Simulation summary

cubic HfPo (Fm-3m, No. 225) was studied in PET-MAD-S 1.6 (machine-learned potential), where its energy relative to the NiAs-type phase equals 414.9 meV atom⁻¹. ScP (P63/mmc) (started as wurtzite) was studied in PET-OMAD-S (machine-learned potential), where its energy relative to the NiAs-type phase equals 139.6 meV atom⁻¹.